Q: What does r2SCANh give for Sb₃₂O₄₇Te in P1, triclinic?
A: The net magnetic moment μ is 0.00 μB per atom.

Q: What does r2SCAN+rVV10 give for MoPb₁₄KS₁₆ in I4/mmm, tetragonal (remark: the magnetic order is undecided)?
A: The net magnetic moment μ is 0.09 μB per atom.

Q: What does r2SCAN+U give for V2O5 in Fdd2?
A: The net magnetic moment μ is 0.00 μB per atom.

Q: What does r2SCAN meta-GGA give for Al₃Be₂Zn₂Li₃S₁₀ in P2₁, monoclinic?
A: The net magnetic moment μ is 0.00 μB per atom.

Task: estimate the r2SCAN meta-GGA result for Cu₂SrTe₂ in Pnma, orthorhombic.
Answer: net magnetic moment μ 0.00 μB per atom

Q: What does r2SCAN meta-GGA give for Pd₆SmGe₄ in P-6m2, hexagonal (remark: 4f moments left out)?
A: The net magnetic moment μ is 0.00 μB per atom.

Q: What does r2SCAN+rVV10 give for BeGeAs₂ in Pna2₁, orthorhombic?
A: The net magnetic moment μ is 0.00 μB per atom.

Task: estimate the r2SCAN+U result for Mo₂AgO₇ in P2₁, monoclinic.
Answer: net magnetic moment μ 0.00 μB per atom